{"compound": "TaWPd₆", "space_group": "Pmm2, No. 25", "method": "DFT (r2SCAN)", "plasma frequency [eV]": 3.64, "rms Fermi velocity [×10⁵ m/s]": 3.77, "resistivity times mean free path [×10⁻¹⁶ Ω m²]": 15.6, "lowest plasma frequency [eV]": 2.67, "highest plasma frequency [eV]": 4.85, "resistivity times mean free path along best axis [×10⁻¹⁶ Ω m²]": 8.82}
{"compound": "BaSr₆Mg₆", "space_group": "Immm, No. 71", "method": "DFT (r2SCAN)", "plasma frequency [eV]": 2.84, "rms Fermi velocity [×10⁵ m/s]": 3.47, "resistivity times mean free path [×10⁻¹⁶ Ω m²]": 23.2, "lowest plasma frequency [eV]": 2.69, "highest plasma frequency [eV]": 2.97, "resistivity times mean free path along best axis [×10⁻¹⁶ Ω m²]": 20.9}